Computed values

Within EAM (force field), the (001) surface of tetragonal CuAu<sub>8</sub> (I4/mmm, no. 139) (7.9 Å film) is found to have a surface energy γ of 1.30 J m-2. Ta5C2N3 (Cm) was studied in rev-vdW-DF2, where its density of states within about 0.4 eV of the Fermi energy equals 0.460 states/eV per atom. Within HISS, a neutral Cd-on-Zn antisite defect (Cd<sub>Zn</sub>) (site 3 of 5) in monoclinic Zn<sub>5</sub>Cd<sub>3</sub>S<sub>5</sub>Se<sub>3</sub> (Cm, no. 8) (32-atom cell) is found to have a calculated widest gap in the density of states around E<sub>F</sub> of 2.701 eV and a calculated ε(lowest unoccupied) − ε(highest occupied) of 2.701 eV. cubic FeBaO<sub>3</sub> (Pm-3m, no. 221) was studied in v2-sregTM, where its density of states within about 0.4 eV of the Fermi energy equals 0.247 states/eV per atom, its spin polarization near E<sub>F</sub> equals -15.66 % and its largest atomic spin magnetic moment equals 3.081 Bohr magnetons.